First-principles data

formula & case & method & remark & mean S-Al ICOHP for added S bonded to 3 Al [eV] & average S–Al ICOBI of added S atoms coordinated to 3 Al \\
\hline
S/NiAl(110) with 13.0 S atoms nm⁻² adsorbed on the originally clean surface & 0.92 nm² cell & r2SCAN+rVV10 & a rebuilt layer, which a real surface needn't reach; from a provisional projection; r2SCAN+rVV10's magnetism here may be an artefact & -4.85 & 0.67 \\
S-covered Al(100) at a coverage of 6.3 S atoms/nm², starting from the clean surface & 1.27 nm² cell & r2SCAN+rVV10 & a rebuilt layer, which a real surface needn't reach; from a provisional projection & -4.65 & 0.66 \\